Calculated properties

Calculations on Ta2Se3 (P21/m) (+3% biaxial strain in the (001) plane, other dimensions held) with optB86b-vdW yield a density of states within about 0.2 eV of the Fermi energy of 0.471 states/eV per atom.
With r2SCAN+D3(BJ), we obtain for NbW₂S₃Te₃ (Cm) (+1.2% (100) biaxial strain) a density of states within about 0.2 eV of the Fermi energy of 0.355 states/eV per atom, a strain-induced change in total energy of 1.832 meV atom⁻¹ and a ⟨σ∥⟩ (tension positive) of 1.090 GPa.
With r2SCAN meta-GGA, we obtain for La₂Pt₂SiGe₃ (Amm2) a density of states within about 0.2 eV of the Fermi energy of 0.333 states/eV per atom.
With DFT-LDA, we obtain for WAlSe₄ (Cmmm) a density of states within about 0.2 eV of the Fermi energy of 0.726 states/eV per atom.